First-principles data

[DFT-r2SCAN] CuAu-ordered In0.5Al0.5As: phononic thermal conductivity κ_ph parallel to the crystallographic a axis at 300 K from the BTE at the r2SCAN level = 27.98 W/m-K, κ_L along b at 300 K (r2SCAN, phonon BTE) = 27.98 W/m-K, κ_L,c(300 K) from DFT (r2SCAN) + phonon BTE = 20.49 W/m-K, phonon mean free path at 50% cumulative lattice thermal conductivity at 300 K (BTE, r2SCAN) = 207.4 nm, r2SCAN-BTE orientationally averaged lattice thermal conductivity at 300 K in the isotopically pure limit = 25.55 W/m-K, four-phonon contribution to the total scattering rate of heat-carrying phonons at 300 K (BTE, r2SCAN) = 13.4 %
[DFT-r2SCAN] TmCuMo2O8 (space group No. 15): phononic thermal conductivity κ_ph parallel to the crystallographic a axis at 300 K from the BTE at the r2SCAN level = 2.45 W/m-K, κ_L along b at 300 K (r2SCAN, phonon BTE) = 1.65 W/m-K, κ_L,c(300 K) from DFT (r2SCAN) + phonon BTE = 3.43 W/m-K, phonon mean free path at 50% cumulative lattice thermal conductivity at 300 K (BTE, r2SCAN) = 15.8 nm, r2SCAN-BTE orientationally averaged lattice thermal conductivity at 300 K in the isotopically pure limit = 2.53 W/m-K, four-phonon contribution to the total scattering rate of heat-carrying phonons at 300 K (BTE, r2SCAN) = 9.4 %
[r2SCAN+rVV10] MgBeSn2As4 (space group No. 82): phononic thermal conductivity κ_ph parallel to the crystallographic a axis at 300 K from the BTE at the r2SCAN level = 16.46 W/m-K, κ_L along b at 300 K (r2SCAN, phonon BTE) = 16.46 W/m-K, κ_L,c(300 K) from DFT (r2SCAN) + phonon BTE = 14.95 W/m-K, phonon mean free path at 50% cumulative lattice thermal conductivity at 300 K (BTE, r2SCAN) = 209.5 nm, r2SCAN-BTE orientationally averaged lattice thermal conductivity at 300 K in the isotopically pure limit = 16.57 W/m-K, four-phonon contribution to the total scattering rate of heat-carrying phonons at 300 K (BTE, r2SCAN) = 9.0 %
[r2SCAN+rVV10] SrZn2P2 (space group P-3m1): phononic thermal conductivity κ_ph parallel to the crystallographic a axis at 300 K from the BTE at the r2SCAN level = 10.25 W/m-K, κ_L along b at 300 K (r2SCAN, phonon BTE) = 10.25 W/m-K, κ_L,c(300 K) from DFT (r2SCAN) + phonon BTE = 6.56 W/m-K, phonon mean free path at 50% cumulative lattice thermal conductivity at 300 K (BTE, r2SCAN) = 54.7 nm, r2SCAN-BTE orientationally averaged lattice thermal conductivity at 300 K in the isotopically pure limit = 9.56 W/m-K, four-phonon contribution to the total scattering rate of heat-carrying phonons at 300 K (BTE, r2SCAN) = 11.9 %